r²SCANh gives triclinic HgZn15Nb8N24 in P1 a theoretical band gap with spin-orbit coupling of 2.96 eV, a density of 6.16 g/cm³ and an energy above competing phases of 44 meV/atom.
r²SCAN predicts that hexagonal Sr3Ga5 in P6_3/mmc has a bulk modulus of 44 GPa.
r²SCAN predicts that monoclinic Zn3Ga2Se6 in C2 has a formation energy of -0.79 eV/atom.
r²SCAN gives the (10-14) surface plane of rhombohedral LaLuO2 in R-3m (remark: on (10−14), nearest to La) a barrier to splitting gaseous H2 in r2SCAN of 0.046 eV.
RPBE gives the (10-1) surface plane of monoclinic NbMn2P12 in C2/c an adsorption energy of N by RPBE of 0.81 eV.
r²SCAN gives Chevrel-phase SmMo6S8 a bulk modulus of 94 GPa.
r²SCANh gives orthorhombic Ca2NiPtP2 in Pmc2_1 a theoretical band gap of 0.19 eV.
LDA gives the (11-1) surface plane of monoclinic Th5Pd2 in C2/c a surface energy of 1.34 J/m2.
r²SCAN predicts that the (20-1) surface of Hf3NiSi3 in C2/m (no spin) has a work function of 3.33 eV.
HSE06 gives Cu2MgSiTe4 in I-4 a theoretical least direct gap of 1.55 eV and a theoretical band gap with spin-orbit coupling of 1.15 eV.
HSE06 gives orthorhombic InAsTe in Pnma a theoretical band gap of 0.76 eV.
r²SCAN gives the (100) surface plane of orthorhombic Ca3Ga11 in Immm a surface energy of 0.75 J/m2.
r²SCAN predicts that the (001) surface of LaAu in Pnma has a surface energy of 0.92 J/m2.
r²SCAN gives the (11-24) surface plane of hexagonal AcPdSi in P6_3/mmc a work function of 3.33 eV.
an optimally tuned hybrid (PBE-based) gives orthorhombic Ag3PS4 in Pmn2_1 a tuned share of exact exchange at short range of 28.2 % and a spread of the Wannier function that it's tuned on of 3.13 Å².
RPBE gives the (010) surface plane of orthorhombic Ga2SbTe3 in Immm a surface energy of 0.07 J/m2.
r²SCAN gives tetragonal Mn2Fe3Ge in I4_1/amd a density of 7.65 g/cm³, an energy above competing phases of 98 meV/atom, a cohesive energy of 4.05 eV/atom and a states at Fermi level of 0.51 per eV per atom.
r²SCAN predicts that triclinic FeV16Si7O56 in P-1 has a shear modulus of 49 GPa and a Young's modulus of 101 GPa.
HSE06 predicts that rhombohedral TlFeF6 in R-3 has a largest atomic moment of 4.13 μB, a magnetisation of 0.00 T and a lead of parallel spins over the best other order of -10 meV per magnetic atom.
r²SCAN gives the (201) surface plane of orthorhombic DyRhSi in Pnma a work function of 3.63 eV.
r²SCAN predicts that monoclinic Rb4BiSc(IO3)10 in C2 has a density of 4.98 g/cm³, an energy above competing phases of 18 meV/atom and a cohesive energy of 3.19 eV/atom.
r²SCAN+rVV10 gives tetragonal NbBO4 in I4_1/amd a bulk modulus of 286 GPa.
r²SCAN gives the (130) surface plane of orthorhombic Hf3AlC in Cmcm a surface energy of 2.06 J/m2.
r²SCAN+rVV10 predicts that the (10-10) surface plane of trigonal PtAgBi2 in P-3m1 has a surface energy of 0.84 J/m2.
r²SCAN gives the (01-12) surface plane of trigonal FeCo6Ga5 in P-3m1 a surface energy of 2.06 J/m2.
r²SCAN gives the (132) surface plane of orthorhombic Cu6Al5 in Cmm2 a surface energy of 1.31 J/m2.
r²SCAN+U predicts that monoclinic PbNi7Al16O32 in Cm has a magnetic moment of 0.04 μB/atom.
r²SCAN gives tetragonal MgGeTeO6 in P4_2nm a theoretical band gap of 1.96 eV.
the study of a defect (r²SCAN+rVV10, against HSE06's band edges) predicts that Si replacing As in tetragonal ordered AlSb0.5As0.5 in I-42d has a defect's formation energy in mid-gap, under the growth that favours it of 0.52 eV.
r²SCAN gives hexagonal MoAl5 in P6_322 (spin-unpolarized) a density of 4.22 g/cm³, a cohesive energy of 4.20 eV/atom and a states at Fermi level of 0.159 per eV per atom. As measured, MoAl5 (phase not stated) has a density of 3.981 g/cm³ (X-ray).
r²SCAN predicts that Gd2AsO5 in P4/n (remark: the magnetic order is undecided) has a largest atomic moment of 6.85 μB, a magnetisation of 0.00 T and a lead of parallel spins over the best other order of -2 meV per magnetic atom.
HSE06 predicts that luzonite-type In0.25Ga0.75P has a theoretical band gap of 2.09 eV.